the reactant complex of the gas-phase protolysis Al(CH3O)F2 + CH3OH → Al(CH3O)2F + HF (singlet) was studied in ωB97X-D3(BJ), where its H-F distance (bond that the reaction forms) equals 3.30 Å and its H-F Mayer bond order (bond that the reaction forms) equals 0.00. Within ωB97X-D3(BJ), the entrance-channel complex of the gas-phase RuF5 + HCl → RuClF4 + HF protolysis (on the quartet potential energy surface) is found to have a H-F distance (bond that the reaction forms) of 2.45 Å and a H-F Mayer bond order (bond that the reaction forms) of 0.00.